Calculated properties

Compound & Case & Functional & Remark & Result \\
\hline
amorphous Al2O3 on bixbyite In2O3(001) & O vacancy with added F (charge +1; 1.4 Å into the amorphous Al2O3 from the interface; nearest its centre are F at 0.0 Å, Al at 1.7 Å and O at 2.5 Å) in a stack & PBEsol on HSE06 geometries & atoms' shifts narrowly missed their lab check; one small model of the interface & initial-state Al 2p XPS shift produced by the defect at a single atomic site 2.9 Å from its center 0.25 eV; initial-state O 1s XPS shift produced by the defect at a single atomic site 3.0 Å from its center 0.40 eV; defect-induced O 1s XPS binding energy shift in the initial-state approximation for an atom located 3.1 Å from the center of the defect, ranked 3rd of the 3 types there in descending order of value 0.21 eV; defect-induced initial-state O 1s core-level shift averaged over 2 atoms at 3.1 Å from the defect centre, 2nd highest of the 3 groups at that distance 0.29 eV; defect-induced chemical shift of the oxygen 1s binding energy (initial state, one atom, highest value among 3 environments at 3.1 Å from the defect centre) 0.63 eV; initial-state O 1s XPS shift produced by the defect at a single atomic site 3.2 Å from its center 0.25 eV \\
a-Al$_{2}$O$_{3}$ on a-In$_{3}$GaZn$_{2}$O$_{8}$ & O vacancy (charge 0; 1.2 Å into the amorphous Al2O3 from the interface; nearest its centre are Al at 1.6 Å, Al at 1.7 Å and Al at 1.7 Å) in a stack & PBEsol on HSE06 geometries & atoms' shifts narrowly missed their lab check; one small model of the interface & initial-state Al 2p XPS shift produced by the defect at a single atomic site 1.6 Å from its center 0.09 eV; defect-induced initial-state Al 2p binding-energy shift for one atom 1.7 Å from the defect center (lower-valued of 2 site types at that distance) 0.31 eV; defect-induced Al 2p core-level binding energy shift (initial-state approximation, single atom at 1.7 Å from the defect centre, higher-valued of 2 groups there) 0.47 eV; initial-state O 1s XPS shift produced by the defect at a single atomic site 2.3 Å from its center 0.80 eV; defect-induced initial-state O 1s binding-energy shift for one atom 2.7 Å from the defect center (lower-valued of 2 site types at that distance) 0.04 eV; defect-induced O 1s core-level binding energy shift (initial-state approximation, single atom at 2.7 Å from the defect centre, higher-valued of 2 groups there) 0.10 eV \\